Calculated properties

DD-r2SCAN predicts that Rh(Si) in β-silicon nitride in P63/m, no. 176 (net spin 1 μB at charge -4 and 0 μB at charge -5) (remark: an unsure charge correction) has a (5-/4-) level relative to the valence band maximum of 6.28 eV and a (5-/4-) level's depth below the conduction band minimum of 0.68 eV.

B2GP-PLYP-D3(BJ)//ωB97X-D3(BJ) gives the gas-phase ion-pair formation e⁻ + Si(OH)(OtBu)2 → Si(OtBu)2⁺ + OH⁻ + e⁻ (remark: not checked against measurements) a thermochemical onset at 0 K of 9.49 eV.

transition-state theory on r2SCAN+rVV10 predicts that the reaction [C2H3O2]* + MoO2Br2 → Br* + [C2H3O2]MoO2Br* at a full inhibitor layer of acetic acid (bound by AcOH → C2H3O2* + ½ H2; 5.6 per nm²) on bare TiN(100) (1.78 nm² cell, gas at 10 Pa) (remark: not checked against measurements; from a constrained structure, not a true saddle; in the adsorbed product the ligand only bridges to the surface; the adsorbed precursor is ionized, so this holds only at about one per cell; the constraint may raise the top; the product can fall back, so it assumes a further step that takes 1 s; with estimated vibrations) has a log10 of the net rate per site in s⁻¹ at 250 °C, ignoring competing reactions of -12.5, a log10 of the net rate per site in s⁻¹ at 400 °C, ignoring competing reactions of -13.1 and a log10 of the net rate per site in s⁻¹ at 550 °C, ignoring competing reactions of -13.5.

optB88-vdW//r2SCAN+rVV10 predicts that the reaction [C8H17S]* + Hf(NMe2)4 → NMe2* + [C8H17S]Hf(NMe2)3 (Hf(NMe2)4 = tetrakis(dimethylamido)hafnium) at a full inhibitor layer of 1-octanethiol (bound by OctSH → C8H17S* + ½ H2; 6.1 per nm²) on bare copper(111) (1.48 nm² cell) (remark: not checked against measurements; a surface atom is drawn up, over an unknown barrier; an inhibitor lifts off the surface, over an unknown barrier; from a constrained structure, not a true saddle) has an energy of the transition state with respect to the separated reactants of 3.09 eV and an activation energy Ea referenced to the adsorbed state of 3.81 eV.

r2SCAN gives an O atom (bonded to 1 In, 1 Ga and 2 Zn; 3.68 Å from the defect) at an O vacancy holding one H (charge +1; as H on metal; the missing O was bonded to 2 Ga and 1 Zn; nearest metals Ga at 1.8 Å, Zn at 2.1 Å, Ga at 2.3 Å, Zn at 2.9 Å and In at 3.2 Å) in amorphous In-Ga-Zn-O (In:Ga:Zn = 2:1:2) (remark: not checked against measurements; a learned potential made the glass; without the cell's charged background, about 0.2 eV higher per unit of positive charge; with the core hole its sign may differ) an O 1s XPS binding energy shift (initial-state approximation) referenced to the mean of all O sites in the defect-free film of 0.02 eV and a defect-induced initial-state shift in the O 1s binding energy of the same atom of -0.03 eV.

ωB97M-V//ωB97X-D3(BJ) gives the gas-phase dissociation Ru(OMe)⁺ → Ru⁺ + OCH3 (remark: not checked against measurements; an atom's spin-orbit lowering may be too small) an energy change on dissociation at 0 K of 2.46 eV.

transition-state theory on HSE06-D3(BJ)//r2SCAN+rVV10 predicts that the etch step (*O)3GeF + HF(g) → (*O)2GeF2 + *OH (HF breaking the Ge-O back bond; Ge in place of the reacting Si atom) on α-cristobalite SiO2(101) surface with 4.9 single silanols/nm² (1.63 nm² cell) (remark: r2SCAN+rVV10 missed its lab check on barriers; a lower path may exist) has a log₁₀[r(1 Torr, 25 °C)/s⁻¹] for reaction from the gas phase (r per free site) of -11.5, a log₁₀[r(1 Torr, 250 °C)/s⁻¹] for reaction from the gas phase (r per free site) of -5.6, a log₁₀[r(1 Torr, 600 °C)/s⁻¹] for reaction from the gas phase (r per free site) of -2.3, a log10 of the rate constant in s⁻¹ for reaction from the adsorbed state at 25 °C of -11.3, a log10 of the rate constant in s⁻¹ for reaction from the adsorbed state at 250 °C of -1.2 and a log10 of the rate constant in s⁻¹ for reaction from the adsorbed state at 600 °C of 4.1.

B3LYP-D4/C-PCM with 12 explicit outer waters predicts that aqueous [Fe(C2H9N2)(OH)(H2O)4]³⁺ (octahedral, sextet, ligand bound by 1 amine N, protonated at amine N; ligand, in any protonation state: ethylenediamine) has a mean Fe–N_amine distance of 2.179 Å, a mean bond length ⟨Fe–OH⟩ of 1.893 Å, a d_avg(Fe–OH₂) of 2.095 Å, a H-bond count with outer waters (solute as donor) of 11 and a hydrogen-bond number NHB (donor: outer waters, acceptor: solute) of 3.

scalar-relativistic ωB97M-V predicts that a pair of neutral Cu and Ta atoms in vacuum (lowest electronic state found, head-on collision, by centre-of-mass energy) (remark: not checked against measurements; lacks spin-orbit coupling, which matters here) has an internuclear separation at closest approach for E = 1 eV of 1.897 Å, an internuclear separation at closest approach for E = 3 eV of 1.769 Å, an internuclear separation at closest approach for E = 10 eV of 1.553 Å, an internuclear separation at closest approach for E = 30 eV of 1.322 Å and an internuclear separation at closest approach for E = 100 eV of 1.074 Å.

r2SCAN+rVV10 predicts that methoxo(methyl)bis(methylcyclopentadienyl)hafnium adsorbed on a full inhibitor layer of (dimethylamino)trimethylsilane (bound by SiMe3(NMe2) → SiC5H14N* + ½ H2; 1.9 per nm²), less one molecule per cell, on bare ruthenium(0001) (1.57 nm² cell) has a shortest C–Ru distance between the molecule and the surface (C in the molecule, Ru in the surface) of 2.22 Å, a z(Hf, precursor) − z(top heavy atom, undisturbed layer) of -0.1 Å and a net charge of the adsorbed molecule by Bader charge analysis of -0.19 e.

HISS predicts that a near-interface O vacancy in SiO2/Si3N4 (1.5 Å into the amorphous SiO2 from interface 1, at a site bonded to 2 Si, Fermi level at the VBM of amorphous Si3N4, against O2 molecules) (remark: one site in one model; the carrier is trapped on other atoms nearby; not checked against measurements) has a defect formation energy in charge state +1 of 5.96 eV.

LAK on r2SCAN geometries gives an O atom (bonded to 1 In, 1 Ga and 2 Zn; 2.84 Å from the defect) at an O vacancy holding one H (charge -1; as H on metal; the missing O was bonded to 1 In, 1 Ga and 2 Zn; nearest metals Zn at 1.9 Å, Ga at 1.9 Å, In at 2.2 Å, Zn at 2.3 Å and Zn at 3.4 Å) in amorphous In-Ga-Zn oxide (In:Ga:Zn = 5:1:6) (remark: such values missed their lab check; a learned potential made the glass; it may ionize in a larger cell; metals trap two of the electrons, and in HSE06 such forms are almost never as stable as charge +1) a nuclear quadrupole coupling constant C_Q of ¹⁷O of 3.96 MHz.

r2SCAN+rVV10 gives polar orthorhombic (Pca21) Hf0.5Zr0.5O2 with Gd on 3.12% of the cation sites and F on 1.56% of the anion sites (stress-free, one quasi-random Zr16Hf15GdO63F cell, uniform polarization reversal through the tetragonal structure) a mean anion displacement relative to the cations of 0.571 Å and a path-averaged effective charge of an anion of -1.92 e.

rev-vdW-DF2//r2SCAN+rVV10 gives the etch step (*Si)2(*SiCl)Si• + CF3I(g) → (*Si)2(*SiCl)SiI + CF3(g) (the dangling bond taking I from CF3I) on Cl-terminated Si(100)-(2×1) (one Cl per dimer atom) (1.18 nm² cell) (remark: not checked against measurements) an overall reaction energy (isolated reactants to isolated products) of -0.47 eV, a reaction energy ΔEr (free reactants to adsorbed products, desorption excluded) of -0.63 eV and an E_des of the gaseous product of 0.16 eV.

B2GP-PLYP-D3(BJ)//ωB97X-D3(BJ) predicts that the gas-phase ion-pair formation e⁻ + Me2S2 → SMe⁺ + SMe⁻ + e⁻ (parent molecule: dimethyl disulfide) (remark: not checked against measurements) has a thermochemical onset at 0 K of 10.04 eV.

PBEsol predicts that Zn,O-codoped wurtzite GaN with 2.08% of the cation sites occupied by Zn and 2.08% of the anion sites by O (stress-free, one quasi-random Ga47ZnN47O cell) (remark: not checked against measurements) has a static relative permittivity εr normal to c at constant strain of 10.16 and a low-frequency dielectric constant for E ∥ c, clamped cell of 11.24.